With rev-vdW-DF2, we obtain for *AlF2 → *AlF + *F over Rh(100) a r(Al···F) of the scissile bond in the transition structure of 2.46 Å, a TS imaginary mode frequency with a frozen slab (absolute value) of 207 cm-1, a transition-state net Bader charge of the adsorbate of 0.52 e and a zero-point vibrational energy correction to the forward reaction barrier of -0.02 eV. Calculations on the decomposition of chemisorbed or physisorbed Al(CH3)F to surface-bound Al(CH3) and F on Al/Ru-terminated RuAl(110) with rev-vdW-DF2 yield a r(Al···F) of the scissile bond in the transition structure of 2.81 Å, a TS imaginary mode frequency with a frozen slab (absolute value) of 62 cm-1, a transition-state net Bader charge of the adsorbate of 0.23 e and a zero-point vibrational energy correction to the forward reaction barrier of -0.03 eV.